{"compound": "FeCo5Ni2(100)", "space_group": "#139", "system": "8.7 Å thick layer", "method": "DFT-HSE06", "remark": "doubtful: the cells may be in different spin or electronic states, so their differences needn't come from the stated change", "density of states within about 0.2 eV of the Fermi level [states/eV per atom]": 0.228, "spin polarisation near the Fermi level [%]": -26.40}
{"compound": "V5GaAl2(100)", "space_group": "#139", "system": "9.1 Å thick layer", "method": "WC", "density of states within about 0.2 eV of the Fermi level [states/eV per atom]": 0.913}
{"compound": "CoCu5Al4", "space_group": "#12", "system": "neutral V(Cu) defect (next to 6 Al and 4 Cu), calculated in a cell of 30 atoms", "method": "WC", "density of states within about 0.4 eV of the Fermi level [states/eV per atom]": 0.532, "spin polarisation near the Fermi level [%]": -29.01, "net spin moment of the cell [μB]": 3.19, "largest spin moment on one atom [μB]": 1.008}
{"compound": "VIr2Al8", "space_group": "#71", "method": "DFT (LDA)", "remark": "doubtful: it includes the strain energy of another functional's geometry", "formation energy [eV per atom]": -0.6}